Within r²SCAN, LaScO3 (space group R-3c) is found to have an electron effective mass of 2.30 m_e.